First-principles data

crystal & space group & case & theory & remark & result \\
\hline
neutral Be atom interacting with a neutral Xe atom in vacuum & - & spin treatment: unrestricted, state: lowest found & scalar-relativistic r²SCAN & - & ⟨S²⟩ at 2.6 Å 0.00; ⟨S²⟩ at 2.8 Å 0.00; ⟨S²⟩ at 3 Å 0.00; ⟨S²⟩ at 3.25 Å 0.00; ⟨S²⟩ at 3.5 Å 0.00; ⟨S²⟩ at 3.75 Å 0.00 \\
the reaction SiBrCH3* → SiCH3* + Br* on Si-terminated NbSi2(10-12) & - & - & rev-vdW-DF2 & this method missed its lab check; the saddle has no imaginary mode on a rigid slab; the surface itself rearranges & activation energy (E$_{a}$) relative to the adsorbed reactant state 0.01 eV \\
gaseous Al(CH2tBu)Cl2 & - & name: dichloro(neopentyl)aluminium & B2GP-PLYP-D3(BJ)//ωB97X-D3(BJ) & not checked against measurements & adiabatic electron affinity 0.82 eV; vertical detachment energy (VDE) of the anion 1.91 eV \\
gas-phase ion-pair formation e⁻ + Hf(NH2)(NMe2)3 → Hf(NH2)(NMe2)2⁺ + NMe2⁻ + e⁻ & - & - & PBE0-D3(BJ)//ωB97X-D3(BJ) & not checked against measurements & thermodynamic threshold energy at 0 K 8.93 eV \\
amorphous In-Ga-Zn-O (In:Ga:Zn = 2:1:1) & - & Ga atom (bonded to 4 O; 3.05 Å from the defect) at interstitial H (charge +1; as a hydroxyl; nearest metals In at 2.6 Å, In at 2.8 Å, In at 2.8 Å, In at 3.0 Å and Ga at 3.1 Å) & HSE06 on r²SCAN geometries & such values missed their lab check; a learned potential made the glass; the sign means little, as η is near 1 & ⁷¹Ga C_Q 23.4 MHz \\
InGaZnO4 & P2/m & Co on Ga's site, Ga and Zn ordered in rows, charge 0, spin 2, about Cs symmetry, nucleus: O with 1 Co at 1.91 Å, 2 Zn at 1.98 Å and 1 Ga at 2.10 Å, 1.91 Å from the atom with the most spin & r²SCAN on HSE06 geometries & in a test radical the isotropic part was over 25% off the all-electron value & ¹⁷O isotropic hyperfine coupling constant -17.9 MHz; uniaxial hyperfine constant b of the oxygen-17 nucleus (A∥ = a + 2b) -3.98 MHz \\
bare ruthenium(0001) & - & reaction Al(iBu)3 → C12H26Al* + H* (by C-H scission; Al(iBu)3 = triisobutylaluminium), 1.57 nm² surface unit cell, gas-phase pressure of 10 Pa & transition-state theory on optB88-vdW//r²SCAN+rVV10 & r2SCAN+rVV10 missed its lab check on sticking probabilities; a lower path may exist; with estimated vibrations & log10 of the net rate per site in s⁻¹ at 150 °C, for this reaction in the absence of competing ones 4.3; log10 of the net rate per site in s⁻¹ at 250 °C, for this reaction in the absence of competing ones 4.2; log10 of the net rate per site in s⁻¹ at 350 °C, for this reaction in the absence of competing ones 4.2; log10 of the net rate per site in s⁻¹ at 450 °C, for this reaction in the absence of competing ones 4.1 \\
amorphous In-Ga-Zn-O (In:Ga:Zn = 10:1:1) & - & O atom (of a hydroxyl; neighbours In at 2.13 Å (which has 6 O), In at 2.25 Å (6 O), In at 2.34 Å (6 O); H at 1.008 Å; 1.01 Å from the defect) at interstitial H (charge +1; as a hydroxyl; nearest metals Zn at 2.2 Å, In at 2.6 Å, In at 2.7 Å, In at 2.8 Å and In at 2.9 Å) & LAK ΔSCF on r²SCAN geometries & a learned potential made the glass; without the cell's charged background, about 0.2 eV higher per unit of positive charge & O 1s core-level shift (CLS) from the mean O binding energy in the pristine film 1.60 eV \\
(11$\bar{2}$0)-plane 180° domain wall of wz-CuBr & - & armchair inversion domain wall, biaxial strain of -3% normal to the polar axis & r²SCAN+rVV10 & - & avg. Cu bond length, mid-domain 2.416 Å; mean Cu bond length at the domain wall 2.444 Å \\
fourth intermediate in the aqueous cleavage of the Si-N bond of SiF3-N(SiH3)2 (a cluster model of silicon nitride) by F⁻ with NH4⁺ & - & 3 further explicit waters, etchant at 1 mol/L, its parts already together, associative path; at this point: adduct & ωB97M-V/SMD//B3LYP-D4 & - & WBI of the Si–N bond to the leaving group 0.37; charge of the central Si in Knizia's intrinsic atomic orbital scheme 1.95 e; net atomic charge of the leaving N from IAO population analysis -1.10 e; Si-O Wiberg bond order (new bond) 0.58 \\
YAl2Si2 & P-3m1 & r2SCAN structure & HSE06 + Boltzmann transport with a constant mean free path & not checked against measurements & Δρ$_{⊥}$/ρ$_{0}$ (orbital, averaged over three axes, Bλ = 100 T·nm) 0.78 %; Δρ$_{⊥}$/ρ$_{0}$ (orbital, averaged over three axes, Bλ = 1000 T·nm) 28 %; longitudinal orbital MR (three-axis average, field × mean free path = 100 T nm) 0.63 %; longitudinal orbital MR (three-axis average, field × mean free path = 1000 T nm) 28 % \\
amorphous In-Ga-Zn-O (In:Ga:Zn = 1:3:2) & - & O atom (bonded to 2 Ga and 1 Zn; 2.86 Å from the defect) at interstitial H (charge -1; as a hydroxyl; nearest metals Ga at 2.3 Å, Zn at 2.5 Å, Ga at 2.8 Å, Zn at 2.8 Å and Ga at 2.9 Å) & HSE06 on r²SCAN geometries & such values missed their lab check; a learned potential made the glass; metals trap two of the electrons, and in HSE06 such forms are almost never as stable as charge +1 & ¹⁷O NMR quadrupolar coupling parameter C_Q 5.22 MHz \\
one Hf atom on free-standing monolayer 1T-PtS2 with two S vacancies, one in each face and as close as they can be & - & - & r²SCAN+rVV10 & not checked against measurements; may not be converged; the empty opening is metastable; leaving the opening costs more; a lower state that displaces an atom of the sheet isn't counted; a site away from the opening is lower & permeation barrier across the sheet, referenced to the lowest-energy site 0.56 eV \\
bare NiAl(110) & - & surface Al atom (bonded to 6 Ni and 2 Al, and to F of the adsorbate; 0.3 Å above the adsorbate-free surface's top heavy atom) beside adsorbed atomic F, coverage 1.08 per nm² & PBEsol ΔSCF on r²SCAN+rVV10 geometries & its lab check passed, but had no case like this & E$_{B}$(Al 2p3/2) − E$_{B}$(substrate Al 2p3/2) 0.16 eV \\
bare Al(111) following chlorine adsorption, 14.5 × 10¹⁴ cm⁻² Cl added & - & simulation cell with a 0.83 nm² cross-section parallel to the surface & r²SCAN+rVV10 & a rebuilt layer, which a real surface needn't reach; this method missed its lab check on level shifts & surface work function 5.74 eV; change in work function from the unmodified surface 1.55 eV \\
surface reaction AlH$_{2}$(CH$_{2}$CHCH$_{2}$)_ads → AlH(CH$_{2}$CHCH$_{2}$)_ads + H_ads on RhAl(110), Al/Rh termination & - & - & optB88-vdW//rev-vdW-DF2 & this method puts whole depositions too far uphill & energy change of the surface reaction, each species adsorbed on its own -0.13 eV \\
methylated a-SiO$_{2}$ representing SiOCH, with surface densities of 2.8 nm⁻² for Si-CH$_{3}$ and 1.4 nm⁻² for OH & - & reaction O-H* + MoO2Cl2 → O-MoO2Cl* + HCl at a full inhibitor layer of (dimethylamino)trimethylsilane (bound by SiMe3(NMe2) + H* → SiC3H9* + C2H7N; 0.7 per nm²), 1.45 nm² surface unit cell, gas-phase pressure of 10 Pa & transition-state theory on HSE06-D3(BJ)//r²SCAN+rVV10 & not checked against measurements; one patch of a glass that a learned potential made; the slab may have a lower form; with estimated vibrations & Arrhenius activation energy of the reaction from the adsorbed state at 400 °C 1.06 eV; lg(k/s⁻¹) for the reaction starting from the adsorbed state, 400 °C 4.6; log10(k_−1/s⁻¹) for the reverse step at 400 °C 8.2; activation energy from the local Arrhenius slope for gaseous product desorption at 400 °C 0.26 eV; base-10 logarithm of the product desorption rate constant in s⁻¹ at 400 °C 12.9; log10 of the reaction probability at 400 °C -8.0 \\
reaction Ir(MeCp)(chd)(g) + 3/4 HCHO(g) → Ir(s) + cyclo[C(CH2)CHCHCHCH](g) + C6H6(g) + 3/4 CH4(g) + 3/4 H2O(g) & - & chd: 1,3-cyclohexadiene & CCSD(T) with measured sublimation enthalpies & - & enthalpy of reaction at 298 K -0.55 eV \\
cleavage of chain-like *C6 into *CCCC and *C2 on the (110) facet of Mo & - & chain-C6: a chain of bare carbon atoms & optB88-vdW//rev-vdW-DF2 & the same calculation in rev-vdW-DF2 missed its lab check & activation energy (E$_{a}$) relative to the adsorbed reactant state 0.62 eV \\
amorphous Ga-Zn-O with Ga:Zn = 1:1 & - & Zn atom (neighbours O at 1.90, 1.98 and 1.99 Å; nearest metal Zn at 2.91 Å; 1.93 Å from the defect) with the most spin in its sphere at an O vacancy (charge +1; the missing O was bonded to 1 Ga and 2 Zn; nearest metals Ga at 1.6 Å, Zn at 1.9 Å, Zn at 1.9 Å, Zn at 3.4 Å and Zn at 3.5 Å) & LAK on r²SCAN geometries & not checked against measurements; a learned potential made the glass; the isotropic part lacks core polarization; this form is never the stable one in HSE06 & contact hyperfine coupling to the Zn-67 nucleus 237 MHz; smallest-magnitude principal value of the ⁶⁷Zn hyperfine tensor 226 MHz; intermediate-magnitude ⁶⁷Zn A-tensor principal component 230 MHz; principal ⁶⁷Zn hyperfine coupling constant of largest magnitude 257 MHz \\
F_O defect in a-In-Ga-Zn-O with a cation ratio of In:Ga:Zn = 1:1:2 & - & O site, originally CN = 3 with r(O–Ga) = 1.79, 1.85 Å and r(O–Zn) = 1.94 Å & HISS & a learned potential made the glass; not checked against measurements; one site in one model & charge-state transition level (+/−) under the CBM -0.52 eV \\
B$_{2}$H$_{6}$ on clean C54-TiSi$_{2}$(001) & - & undissociated, 0.64 molecules/nm² & r²SCAN+rVV10 & not checked against measurements; the thin slab distorts; the surface is metastable, as it has a lower form; at best metastable, as a reacted form is lower in r2SCAN+rVV10 & E$_{slab}$+ads − E$_{slab}$ − E$_{ads}$,free -0.66 eV \\
F/NH-terminated β-Si$_{3}$N$_{4}$(0001) surface (6.0 F and 6.0 NH per nm²) after replacement of 2.7 N atoms per nm² with 3 F each & - & removal of one surface atom as SiF4(g), simulation cell with a 1.50 nm² cross-section parallel to the surface & r²SCAN+rVV10 & not checked against measurements; a rebuilt layer, which a real surface needn't reach; an upper bound; this coverage is unstable against its neighbours, or a lower structure was missed & removal energy at the easiest site found, with any ligands taken from the surface 2.65 eV \\
bare cobalt(0001) & - & reaction SiMe3(NMe2) → C5H14NSi* + H* (by C-H scission; SiMe3(NMe2) = (dimethylamino)trimethylsilane), 0.84 nm² surface unit cell, gas-phase pressure of 10 Pa & transition-state theory on r²SCAN+rVV10 & this method missed its lab check on sticking probabilities; assumes that the H is carried off & log10 of the net rate per site in s⁻¹ at 150 °C, for this reaction in the absence of competing ones 4.3; log10 of the net rate per site in s⁻¹ at 250 °C, for this reaction in the absence of competing ones 3.9; log10 of the net rate per site in s⁻¹ at 350 °C, for this reaction in the absence of competing ones 3.3; log10 of the net rate per site in s⁻¹ at 450 °C, for this reaction in the absence of competing ones 2.9 \\
hydrogenated amorphous silicon carbonitride (SiCN:H) with 39% H (modelled as Si36N22C28H54) & - & reaction Si-C + H2O → Si-OH + H-C of one molecule with one Si-C bond, at one 1.85 Å bond picked as typical, with the attacked Si bonded to 1 H, 1 N and 2 C, and the leaving C to 1 H and 3 Si at angles of 106°, 110° and 116° to the bond & r²SCAN+rVV10 & the glass is a bond-switching model & ΔE$_{ZPE}$ (free gas + empty glass → pre-reactive complex) 0.09 eV; zero-point energy (ZPE) contribution to the transition state energy, referenced to the isolated molecule and the empty glass -0.05 eV; zero-point contribution to the energy of reaction (referenced to the isolated molecule and pristine glass) 0.13 eV \\
amorphous Al$_{2}$O$_{3}$ with a surface OH density of 7.2 nm⁻² & - & surface O atom (bonded to 2 Al, and to Al of the adsorbate; accepting an H bond from O; 1.3 Å below the adsorbate-free surface's top heavy atom) beside reacted Al(NMe2)3 (turned into C6H19AlN3 (with H from the slab, on Al and O)), adsorbate coverage of 0.90 per nm² & r²SCAN+rVV10 & one small patch, and a learned potential made the glass; the surface is metastable, as it has a lower form; other products may be lower & shortest O–Al bond length 1.82 Å; distance from O to its farthest bonded Al neighbor 1.94 Å; r(O_surf–Al_ads) 1.75 Å; accepted H-bond length (H···acceptor, O donor) 1.89 Å \\
LaRuGe3 & I4mm & r2SCAN structure & GGA-PBEsol & - & ρ₀λ product along a (constant mean free path approximation) 23.7 ×10⁻¹⁶ Ω m²; resistivity–mean free path product for transport along c, constant-λ approximation 12.8 ×10⁻¹⁶ Ω m²; ρ×λ figure of merit (constant mean free path, from the isotropic average of the conductivity tensor) 18.5 ×10⁻¹⁶ Ω m² \\
dissociation of adsorbed COOH into adsorbed COH and O on Rh(111) & - & - & r²SCAN+rVV10//rev-vdW-DF2 & the same calculation in rev-vdW-DF2 missed its lab check; the slab's lower magnetic state isn't used & activation energy (E$_{a}$) relative to the adsorbed reactant state 1.59 eV \\
dissociative electron attachment to gas-phase SiCl(OH) yielding Si(OH)⁻ + Cl & - & - & B2GP-PLYP-D3(BJ)//ωB97X-D3(BJ) & not checked against measurements & thermodynamic threshold energy at 0 K 4.24 eV \\
amorphous In-Ga oxide (In:Ga = 3:1) & - & O atom (bonded to 4 In; 3.44 Å from the defect) at an O vacancy holding one H (charge +1; as H on metal; the missing O was bonded to 3 In; nearest metals In at 2.0 Å, In at 2.1 Å, In at 2.2 Å, In at 3.7 Å and In at 3.7 Å) & LAK on r²SCAN geometries & such values missed their lab check; a learned potential made the glass & ¹⁷O NMR quadrupolar coupling parameter C_Q -1.29 MHz \\
amorphous In-Ga oxide (In:Ga = 1:1) & - & Ga atom (bonded to 5 O at 1.89 to 2.14 Å), defect-free, quenched sample 4 & LAK on r²SCAN geometries & such values missed their lab check; a learned potential made the glass & ⁷¹Ga C_Q -18.1 MHz \\
F on O's site in a stack of amorphous ZrO2 between TiN(001) electrodes & - & 2.0 Å from the electrode's outer plane at interface 1, at a site bonded to 1 Ti + 3 Zr, 8.6×10¹³ per cm² & LAK & one site in one model; includes another atom's leaving its site; includes a wider rearrangement of the stack; the oxide holds a little charge at the Fermi level; only its sign was checked against measurements & shift of the metal/oxide barrier for electrons (positive toward higher effective work function) -0.11 eV \\